Computed values

When KSnF5 (space group C2221) is calculated with PBE, the theoretical density is 3.14 g/cc and the E_coh is 4.03 eV per atom.
We ran r2SCAN on orthorhombic Ca₃CuLu (space group Cmcm) and found that its theoretical density is 3.53 g/cc, its signed distance to the hull of all other phases (positive above) is 44 meV/atom, its E_coh is 2.96 eV per atom and its total DOS at the Fermi energy is 1.11 per eV per atom.
When tetragonal FNTa (space group P4/nmm) is calculated with r2SCAN, the theoretical density is 9.37 g/cc, the signed distance to the hull of all other phases (positive above) is 168 meV/atom, the E_coh is 6.55 eV per atom and the total DOS at the Fermi energy is 0.20 per eV per atom.
As measured, CsCaI3 (Pnma) has a density of 4.1 g/cm³ (single crystal). When CsCaI3 (space group Pm-3m) is calculated with r2SCAN+rVV10, the theoretical density is 4.03 g/cc, the signed distance to the hull of all other phases (positive above) is 31 meV/atom and the E_coh is 3.30 eV per atom.
We ran r2SCAN on tetragonal AsNi₂ (space group P4/nmm) and found that its theoretical density is 8.61 g/cc, its E_coh is 4.27 eV per atom and its total DOS at the Fermi energy is 0.902 per eV per atom.
We ran r2SCAN on Pt5In4Al2 (space group P3m1) and found that its theoretical density is 12.69 g/cc, its signed distance to the hull of all other phases (positive above) is 152 meV/atom, its E_coh is 4.75 eV per atom and its total DOS at the Fermi energy is 0.29 per eV per atom.
When rhombohedral CaI₃Li (space group R3c) is calculated with r2SCAN+rVV10, the theoretical density is 4.06 g/cc, the signed distance to the hull of all other phases (positive above) is 25 meV/atom and the E_coh is 3.27 eV per atom.
When monoclinic AsRbSe₃Sn (space group Cm) is calculated with r2SCAN+rVV10, the theoretical density is 4.49 g/cc, the signed distance to the hull of all other phases (positive above) is 87 meV/atom and the E_coh is 3.17 eV per atom.
When tetragonal AlDyIr₂Si (space group P4/nmm) is calculated with PBE, the theoretical density is 11.54 g/cc, the signed distance to the hull of all other phases (positive above) is -26 meV/atom and the total DOS at the Fermi energy is 0.48 per eV per atom.
We ran rev-vdW-DF2 on GaAlTe3 (space group Cm) and found that its theoretical density is 5.01 g/cc and its signed distance to the hull of all other phases (positive above) is 11 meV/atom.
When orthorhombic BaPo₆U₂ (space group Immm) is calculated with PBE, the theoretical density is 9.08 g/cc, the E_coh is 3.76 eV per atom and the total DOS at the Fermi energy is 0.74 per eV per atom.
We ran r2SCAN on Sr2NiH4 (space group P213) and found that its theoretical density is 3.67 g/cc, its signed distance to the hull of all other phases (positive above) is 47 meV/atom and its E_coh is 3.03 eV per atom.
When tetragonal MnN₅Ti₄ (space group I4/mmm) is calculated with r2SCAN, the theoretical density is 5.55 g/cc, the E_coh is 6.25 eV per atom and the total DOS at the Fermi energy is 0.36 per eV per atom.
When huntite-type B₄CeO₁₂Sc₃ is calculated with r2SCAN, the theoretical density is 3.83 g/cc, the signed distance to the hull of all other phases (positive above) is -6 meV/atom and the E_coh is 7.03 eV per atom.
We ran PBE on monoclinic Cs₂HgI₄ (space group P2₁/m) and found that its theoretical density is 4.26 g/cc, its signed distance to the hull of all other phases (positive above) is 8 meV/atom and its E_coh is 2.04 eV per atom.
We ran r2SCAN+rVV10 on monoclinic As₂Ge₂Sn₅Te₁₀ (space group Cm) and found that its theoretical density is 6.36 g/cc, its E_coh is 3.12 eV per atom and its total DOS at the Fermi energy is 0.03 per eV per atom.
We ran PBE on tetragonal AsIMg₅N₂ (space group P4/mmm) and found that its theoretical density is 3.58 g/cc, its signed distance to the hull of all other phases (positive above) is 143 meV/atom and its E_coh is 3.13 eV per atom.
We ran r2SCAN+rVV10 on monoclinic Mg₆O₆S (space group P2) and found that its theoretical density is 3.30 g/cc and its E_coh is 5.12 eV per atom.
We ran r2SCAN+rVV10 on Ba2Bi2O2Se3 (space group C2/m) and found that its theoretical density is 6.74 g/cc, its signed distance to the hull of all other phases (positive above) is -53 meV/atom and its E_coh is 4.33 eV per atom.
In experiments on Cl4Pa (I41/amd), the density is 4.72 g/cm³ (ThCl4 type, body-centred tetragonal, X-ray density, X-ray diffraction). When tetragonal Cl₄Pa (space group I4₁/amd) is calculated with r2SCAN+rVV10, the theoretical density is 4.71 g/cc, the signed distance to the hull of all other phases (positive above) is -123 meV/atom and the E_coh is 4.72 eV per atom.
When monoclinic F₈GeTh (space group Cm) is calculated with r2SCAN+rVV10, the theoretical density is 5.10 g/cc and the signed distance to the hull of all other phases (positive above) is 19 meV/atom.
When tetragonal C₂Mn₆NbTa₅ (space group I4₁md) is calculated with r2SCAN, the theoretical density is 11.42 g/cc, the signed distance to the hull of all other phases (positive above) is 15 meV/atom, the E_coh is 6.08 eV per atom and the total DOS at the Fermi energy is 0.37 per eV per atom.
When monoclinic As₃Ba₂RbTh (space group Cc) is calculated with r2SCAN+rVV10, the theoretical density is 6.12 g/cc, the signed distance to the hull of all other phases (positive above) is 131 meV/atom and the E_coh is 4.18 eV per atom.
When triclinic Cr₅LiS₈ (space group P1̄) is calculated with r2SCAN, the theoretical density is 3.72 g/cc, the signed distance to the hull of all other phases (positive above) is 9 meV/atom and the E_coh is 4.15 eV per atom.
When YInSe3 (space group R3m) is calculated with r2SCAN+rVV10, the theoretical density is 5.12 g/cc, the signed distance to the hull of all other phases (positive above) is 26 meV/atom and the E_coh is 4.43 eV per atom.
When trigonal GaGe₂Li₄Ni₂ (space group P3m1) is calculated with r2SCAN, the theoretical density is 5.31 g/cc, the signed distance to the hull of all other phases (positive above) is 42 meV/atom, the E_coh is 3.27 eV per atom and the total DOS at the Fermi energy is 0.31 per eV per atom.
When TaGaAl2 (space group I4/mmm) is calculated with r2SCAN, the theoretical density is 8.09 g/cc, the signed distance to the hull of all other phases (positive above) is -33 meV/atom, the E_coh is 4.84 eV per atom and the total DOS at the Fermi energy is 0.127 per eV per atom.
When triclinic Fe₃LiO₄ (space group P1̄) is calculated with r2SCAN+U, the theoretical density is 5.06 g/cc and the signed distance to the hull of all other phases (positive above) is 29 meV/atom.
When rhombohedral F₇Li₃Si (space group R3) is calculated with PBE, the theoretical density is 2.46 g/cc, the signed distance to the hull of all other phases (positive above) is 38 meV/atom and the E_coh is 4.64 eV per atom.
We ran r2SCAN on orthorhombic PdSbZr (space group Pnma) and found that its theoretical density is 8.97 g/cc, its E_coh is 4.92 eV per atom and its total DOS at the Fermi energy is 0.41 per eV per atom.
We ran r2SCAN+U on LiCoF4 (space group Pnc2) and found that its theoretical density is 3.76 g/cc and its signed distance to the hull of all other phases (positive above) is -18 meV/atom.
When CsInTe3 (space group P21/c) is calculated with r2SCAN+rVV10, the theoretical density is 4.96 g/cc and the E_coh is 2.86 eV per atom.